## beta-Si₃N₄ (10-10) (clean surface), Si atom (in Cl2Si; bonded to 2 Cl, and to 2 N of the surface) of reacted SiCl4 (split into Cl2Si (on N) and 2 × Cl (on Si)), coverage 0.76 per nm²
r²SCAN+rVV10 results
remark: other products may be lower
shortest bond length Si-Cl: 2.00 Å
longest bond length Si-Cl: 2.05 Å
bond length Si-N (to the surface): 1.73 Å
height above the adsorbate-free surface's top heavy atom: 1.1 Å

## ruthenium monosilicide (RuSi) (Pm-3m, #221), gallium interstitial migration
DFT (r2SCAN) results
remark: not checked against measurements
energy of the true interstitial above the lowest form, where it takes a host atom's site: 1.31 eV

## (-111) facet of monoclinic HfO₂ hydroxylated to 2.3 terminal and 2.3 bridging OH sites per nm², band of the bend of OH bonded to two Hf (the 3rd highest in wavenumber of 3 such; one mode per cell) at the reacting site after the step O-H* + Si2Cl6 → O-Si(SiCl3)Cl2* + HCl (SiCl3 = trichlorosilyl), 1.3 nm² cell
DFT (PBEsol) results
remark: not checked against measurements; the product may have lower forms; less sure, as it couples to atoms that were held
infrared intensity (per cell, field normal to the surface): 16 km/mol

## uncovered (110) surface of SnO₂ in the rutile structure, reaction Sn* + 4 CH3SH(g) → Sn vacancy holding 4 H + Sn(SCH3)4(g) at a top Sn atom (originally bonded to 5 O), 1.29 nm² cell
RPBE//r²SCAN+rVV10 results
remark: r2SCAN+rVV10 missed its lab check on which materials etch; sensitive to the slab's thickness
overall reaction energy per atom removed: -1.89 eV

## monolayer of MoS₂ with S replaced by F at 8.6 per nm², recoil ejection of MoF from the surface, kick along the outward normal to the group MoF as a whole with ligands that it shared with its neighbours, which has 3 Mo-S, 2 Mo-F and 2 F-Mo bonds to the surface and whose Mo lies 1.90 Å below the highest atom, 1.40 nm² cell at 0 K, one trajectory after a recoil of 10.65 eV
r²SCAN molecular dynamics results
angle of its flight from the normal (as the MoF2 comes clear): 21 degrees
kinetic energy of its lateral motion (as the MoF2 comes clear): 0.12 eV
kinetic energy of its rotation and vibration (as the MoF2 comes clear): 0.51 eV
kinetic energy of the slab (as the MoF2 comes clear): 1.28 eV
largest displacement in the slab (as the MoF2 comes clear): 0.79 Å

## monoclinic (P21/c) HfO2 with Si on 3.12% of the cation sites and Ti on 3.12% of the cation sites, stress-free, one quasi-random Hf30SiTiO64 cell
DFT (PBEsol) results
remark: not checked against measurements
energy relative to the polar Pca21 phase: -61.2 meV per formula unit

## gaseous ZnCl2(NHMe2), name: dichloro(dimethylamine)zinc
binary-encounter-Bethe (BEB) theory on G0W0 levels//ωB97X-D3(BJ) results
remark: not checked against measurements
total electron-impact ionization cross section at 100 eV: 17.3 Å²
total electron-impact ionization cross section at 200 eV: 14.2 Å²
total electron-impact ionization cross section at 500 eV: 8.73 Å²
total electron-impact ionization cross section at 1000 eV: 5.44 Å²

## initial intermediate of aqueous acid hydrolysis with H₃O⁺ of the Ge-O bond in Ge(OH)₃-OGe(OH)₃, a cluster model for GeO₂, 4 further explicit waters, etchant at 1 mol/L, associative path; at this point: adduct
ωB97M-V/SMD//B3LYP-D4 results
Ge-O Wiberg bond order (bond to the leaving group): 0.71
intrinsic atomic orbital charge on the central Ge: 1.75 e
intrinsic atomic orbital charge on the leaving O: -0.94 e

## gas-phase insertion reaction of SiH₂ with W(CH₃)₆ giving W(SiH₂CH₃)(CH₃)₅
ωB97X-D3(BJ) results
W-C distance (broken bond, in the product): 3.58 Å
W-C Mayer bond order (broken bond, in the product): 0.04
W-Si distance (new bond in the product): 2.52 Å
W-Si Mayer bond order (new bond in the product): 0.95
Si-C distance (new bond in the product): 1.89 Å
Si-C Mayer bond order (new bond in the product): 1.09

## gaseous ScCl2(OiPr), name: dichloro(isopropoxo)scandium
G0W0@ωB97X-D3(BJ)//ωB97X-D3(BJ) results
remark: not checked against measurements
binding energy of occupied level 1 (counted from the highest, with levels of like energy grouped): 10.9 eV
binding energy of occupied level 2 (counted from the highest, with levels of like energy grouped): 11.2 eV
binding energy of occupied level 3 (counted from the highest, with levels of like energy grouped): 11.5 eV
binding energy of occupied level 4 (counted from the highest, with levels of like energy grouped): 11.6 eV
binding energy of occupied level 5 (counted from the highest, with levels of like energy grouped): 11.7 eV
binding energy of occupied level 6 (counted from the highest, with levels of like energy grouped): 12.2 eV

## Ti5Si3 (P63/mcm), cleavage on the (0001) plane, Mn5Si3-type structure, cut between atomic planes 1.28 Å apart, with Ti outermost on one side and Ti and Si on the other
DFT (r2SCAN) results
remark: r2SCAN probably overstates the clean faces' magnetism
traction (at a rigid opening of 0.15 Å): 13.3 GPa
traction (at a rigid opening of 0.3 Å): 21.5 GPa
traction (at a rigid opening of 0.45 Å): 25.2 GPa
traction (at a rigid opening of 0.6 Å): 26.9 GPa
traction (at a rigid opening of 0.65 Å): 27.0 GPa
traction (at a rigid opening of 0.8 Å): 25.9 GPa

## F_O in amorphous In-Ga-Zn-O (In:Ga:Zn = 3:1:2), mean over sites
HSE06 + transition-state theory with r²SCAN prefactors results
remark: a learned potential made the glass; not checked against measurements; a lower hop is often missed; one hop doesn't show how mobile it is
log10 of the lowest-barrier hop's rate per second (charge +1, F moves to another place, at 100 °C): -3.5
log10 of the lowest-barrier hop's rate per second (charge +1, F moves to another place, at 250 °C): 1.0
log10 of the lowest-barrier hop's rate per second (charge +1, F moves to another place, at 400 °C): 3.6

## SiOₓ glass (x = 1.75, simulated as Si₄₀O₇₀), reaction Si-O + HCl → Si-Cl + H-O of one molecule with one Si-O bond, at one 1.63 Å bond picked as typical, with the attacked Si bonded to 4 O, and the leaving O to 2 Si at an angle of 137° to the bond
r²SCAN+rVV10 results
remark: this method missed its lab check on reaction energies; the glass is a bond-switching model
free energy of reaction (each gas at 1 bar, 25 °C): 1.47 eV
free energy of reaction (each gas at 1 bar, 400 °C): 2.04 eV
free energy of reaction (each gas at 1 bar, 900 °C): 2.78 eV

## tellurobismuthite (bismuth(III) telluride), point defect Co_Bi
hybrid DFT (HSE06) results
remark: a further charge may be stable; this method missed its lab check
highest stable charge: 0.00 e
lowest stable charge: -1 e

## bare (111)-oriented aluminum surface, surface Al atom (bonded to 9 Al, and to Cl of the adsorbate; 0.2 Å above the adsorbate-free surface's top heavy atom) beside the adsorbed product of the step SiH2Cl* → SiH2* + Cl* (earlier: SiH2Cl2 dissociates at its bond to Cl), coverage 0.91 per nm²
r²SCAN+rVV10 results
remark: the product may have lower forms
shortest bond length Al-Al: 2.78 Å
longest bond length Al-Al: 3.01 Å
bond length Al-Cl (to the adsorbate): 2.21 Å

## the aqueous cleavage of the Si-O bond of Si(OH)2-O in the ring Si(OH)2O(SiH2O) (a cluster model of strained SiO2) by two HF, 3 further explicit waters, etchant at 1 mol/L, its parts already together, associative path
ωB97M-V/SMD//B3LYP-D4 results
remark: this method missed its lab check
gas-phase electronic part of the Gibbs energy barrier at 25 °C: -23.7 kJ/mol
continuum solvation part of the Gibbs energy barrier at 25 °C: 0.4 kJ/mol
zero-point part of the Gibbs energy barrier at 25 °C: 3.1 kJ/mol
thermal enthalpy part of the Gibbs energy barrier at 25 °C: -0.2 kJ/mol
entropic (-TΔS) part of the Gibbs energy barrier at 25 °C: 53.0 kJ/mol

## the aqueous cleavage of the Sn-O bond of Sn(CH3)(OH)2-OSn(OH)2CH3 (a cluster model of a tin-oxo resist) by H3PO4, 3 further explicit waters, etchant at 1 mol/L, a path on which the metal first binds the new group
ωB97M-V/C-PCM//B3LYP-D4 results
remark: this method missed its lab check; the change with temperature is unreliable; a deeper minimum may come first, from which it would be higher; rough, as its top isn't a saddle; the metal has fewer neighbors than in many solids, so may react far more easily than its film; the metal may hold too few waters; ωB97M-V's barriers on metals are below measured ones; forms with a further bridge, which can be much lower, were left out
log10 of the Eyring rate per bond in s⁻¹ (80 °C, 1 mol/L of etchant): 10.0
log10 of the Eyring rate per bond in s⁻¹ (160 °C, 1 mol/L of etchant): 10.7

## InP (F-43m) with Hf replacing 3.12% of the In atoms (6.1×10²⁰ cm⁻³), periodic array of neutral dopants, at the undoped r2SCAN+rVV10 lattice, no spin-orbit coupling
TASK on r²SCAN geometries results
remark: not checked against measurements
calculated mean energy of the majority-spin impurity band in the gap (above the valence band edge): 1.89 eV
calculated bottom of the majority-spin impurity band in the gap (above the valence band edge): 1.85 eV
calculated top of the majority-spin impurity band in the gap (above the valence band edge): 1.93 eV
filling of the majority-spin impurity band in the gap: 69 %
share on Hf of the majority-spin impurity band in the gap: 58 %
share on Hf's neighbors of the majority-spin impurity band in the gap: 6 %

## (0001)-oriented SiO₂ in the α-quartz phase with an uncovered, siloxane-bridged surface, reaction SiH2(NEt2)2 → SiH2(NEt2)* + NEt2* (dissociative adsorption), 1.44 nm² cell
HSE06-D3(BJ)//r²SCAN+rVV10 with a ωB97M-V cluster correction results
remark: r2SCAN+rVV10 missed its lab check on barriers; may be largely strain; the saddle may be that of another motion
activation barrier (from the adsorbed state): 3.61 eV
transition-state energy (relative to the separated reactants): 2.92 eV
overall barrier (largest rise from any state to a later one): 3.61 eV

## gaseous AlCl(OSiH3), name: chloro(siloxo)aluminium
G0W0@ωB97X-D3(BJ)//ωB97X-D3(BJ) results
remark: not checked against measurements
binding energy of occupied level 1 (counted from the highest, with levels of like energy grouped): 8.9 eV
binding energy of occupied level 2 (counted from the highest, with levels of like energy grouped): 11.7 eV
binding energy of occupied level 3 (counted from the highest, with levels of like energy grouped): 12.3 eV
binding energy of occupied level 4 (counted from the highest, with levels of like energy grouped): 13.6 eV
binding energy of occupied level 5 (counted from the highest, with levels of like energy grouped): 13.9 eV
binding energy of occupied level 6 (counted from the highest, with levels of like energy grouped): 14.0 eV

## bare (0001)-oriented cobalt surface, ordered monolayer of the phosphonic acid C6H6F9O3P (R-PO(OH)2 → RPO3H* + ½ H2, R = 1H,1H,2H,2H-perfluorohexyl), 2.72 molecules per nm², 1 per cell
rev-vdW-DF2 results
remark: not checked against measurements
reaction energy per molecule (from the uncoated surface and the gas, negative if favourable): -1.82 eV
reaction energy per area (from the uncoated surface and the gas, negative if favourable): -5.0 eV/nm²
work function of the uncoated surface: 5.23 eV

## wurtzite AlN (P63mc), Be on Al's site next to Ti on Al's site, in its lowest form at each charge
hybrid DFT (HSE06) results
remark: not checked against measurements
lowest principal value of the elastic dipole (positive if it expands the crystal) (charge +1, Fermi level at the valence band top): -2.2 eV
middle principal value of the elastic dipole (positive if it expands the crystal) (charge +1, Fermi level at the valence band top): -2.0 eV
highest principal value of the elastic dipole (positive if it expands the crystal) (charge +1, Fermi level at the valence band top): 6.7 eV

## bare α-Al2O3(0001), C atom (bonded to 3 H and B, and to Al of the surface) of intact adsorbed BMe3, coverage 0.73 per nm²
HSE06 ΔSCF on r²SCAN+rVV10 geometries results
remark: its lab check passed, but had no case like this
core-level C 1s binding energy (from the vacuum level of the adsorbate-free surface, calibrated to one measured line): 289.73 eV

## wet-etch step in which HF in water breaks the Ge-Si bond of the SiGe cluster model GeH₂F-SiH₃, 3 further explicit waters, etchant at 1 mol/L, direct path with no adduct
PBE0-D3(BJ)/SMD//B3LYP-D4 results
remark: this method missed its lab check
Gibbs energy of the reactant complex relative to the separated reactants (25 °C): 24.4 kJ/mol
Gibbs energy of the transition state relative to the separated reactants (Ge-F forms, Ge-Si breaks and 3 H transfers, 25 °C): 157.1 kJ/mol
Gibbs energy of the product complex relative to the separated reactants (25 °C): 12.8 kJ/mol

## gas-phase oxidative addition of SiH₂Cl₂ to Mo(C₆H₆)(CO)₂ to form Mo(SiH₂Cl)(C₆H₆)Cl(CO)₂
ωB97X-D3(BJ) results
Hirshfeld charge on the Mo in the first reactant: 0.32 e
Si-Cl distance (reacting bond in the second reactant): 2.04 Å
Si-Cl Mayer bond order (reacting bond in the second reactant): 1.18
Hirshfeld charge on the Si in the second reactant: 0.35 e

## reaction Ir(EtCp)(chd)* → Ir(cyclo[CH2CHCHCHCHCH])(EtCp)* + H* on Ir(211) precovered with 7.7 CO per nm², 1.82 nm² cell, chd: 1,3-cyclohexadiene
harmonic transition-state theory on rev-vdW-DF2 results
remark: this method missed its lab check on clean surfaces' barriers; an adsorbate's ring lies on the surface, and has nearly left its metal; may be too fast, as any rise to the separated fragments isn't counted
log10 of the forward rate constant in s⁻¹ (200 °C): 9.0
log10 of the forward rate constant in s⁻¹ (300 °C): 9.7
log10 of the forward rate constant in s⁻¹ (400 °C): 10.2

## B-niobium(V) oxide (C2/c, #15), point defect Kᵢ, with the pure elements as reservoirs
r²SCAN with HSE06 band edges results
remark: a lower state may be missing; not checked against measurements
formation energy with Fermi level in mid gap: -0.34 eV
most stable charge with Fermi level in mid gap: 1 e

## bare Pd(111), ordered monolayer of the phosphonic acid C12H27O3P (R-PO(OH)2 → RPO3H* + ½ H2, R = dodecyl), 5.09 molecules per nm², 1 per cell
rev-vdW-DF2 results
remark: this kind of calculation missed its lab check; r2SCAN+rVV10's magnetism here may be an artefact
monolayer thickness (from the uncoated surface's top atom to the molecules', not counting H): 16.2 Å

## N₂O on clean hexagonal La₂O₃(0001), coverage 0.83 per nm², intact
r²SCAN+rVV10 results
deformation energy of the surface: 0.00 eV
deformation energy of the adsorbate: 0.00 eV
interaction energy of the deformed adsorbate and surface: -0.34 eV
nonlocal dispersion term of the adsorption energy: -0.15 eV
zero-point energy change on adsorption: 0.02 eV
highest harmonic wavenumber of the adsorbate: 2346 cm-1

## RuTi (Pm-3m, #221), osmium diffusion by exchange with a vacancy, on Ti's site, paired with a vacancy of Ti
DFT (r2SCAN) results
remark: not checked against measurements; an upper bound; activation energies built on it missed their lab check
migration barrier (in all three dimensions): 2.96 eV
top of the highest hop in which the guest moves (above the lowest guest-vacancy pair): 2.19 eV

## a-InGaZnO (In:Ga:Zn = 2:3:1), Ga atom (bonded to 4 O; 3.58 Å from the defect) at an O vacancy (charge 0; the missing O was bonded to 2 In and 2 Ga; nearest metals Ga at 1.7 Å, In at 1.9 Å, Ga at 2.6 Å, In at 2.7 Å and Ga at 3.6 Å)
HSE06 on r²SCAN geometries results
remark: such values missed their lab check; a learned potential made the glass
quadrupole coupling C_Q of ⁷¹Ga: 8.8 MHz

## 4H-silicon carbide (P6₃mc, #186), B_C-Si_C associate, 4H polytype, charge 0, spin 1/2, on the quasi-cubic site of C and the quasi-cubic site of C, about C1 symmetry, nucleus: Si with 4 Si at 2.16 to 2.20 Å, part of the defect, 2.95 Å from the atom with the most spin
r²SCAN on HSE06 geometries results
net spin on the atom (in its Voronoi cell): 0.174 electrons